Formula & Space group & System & Theory & Surface energy σ [J/m2] \\
\hline
zeta-Fe2N-type W$_{2}$C & - & (101) surface & r²SCAN & 2.93 \\
cubic AlZrPt$_{2}$ & Fm$\bar{3}$m & (110) surface & r²SCAN & 1.34 \\
tetragonal Pt$_{2}$BaAs$_{2}$ & P4/nmm & (102) surface & r²SCAN & 0.55 \\
orthorhombic Al$_{2}$BaGe$_{2}$ & Pnma & (101) surface & r²SCAN & 0.80 \\